Crystal	Symmetry	Case	Functional	Remark	ρ_ab (phonon-limited, 300 K) [μΩ cm]	Phonon-limited electrical resistivity ρ_c at 300 K [μΩ cm]	λ_e-ph	Electronic mean free path ℓ at 300 K [nm]
Ti2NP	R3m, #160	-	PBEsol	doubtful	18.27	21.56	0.095	31.05
Ta2Mo intermetallic	P4/mmm, #123	-	PBEsol	-	9.187	16.90	0.540	7.115
HfPt2Ni	I4/mmm	-	r2SCAN	-	15.62	12.12	0.191	11.85
La2AsTe	R3m, #160	-	r2SCAN	-	50.39	257.1	0.368	4.158
SrAu2Al intermetallic	R-3m, #166	on the lattice of SrPt2Al	PBEsol	-	8.796	50.82	0.436	9.276
Sc3Ru2Ir intermetallic	P4/mmm, #123	on the lattice of Sc3Ru2Ni	PBEsol	-	5.673	5.363	0.240	17.30
TiNbSnC (titanium niobium tin carbide)	P-3m1, #164	on the lattice of TiNbGaC	PBEsol	-	10.63	44.75	0.323	9.378
Sr3CaMg2 intermetallic	P4/mmm, #123	-	r2SCAN	-	22.52	25.89	0.260	8.554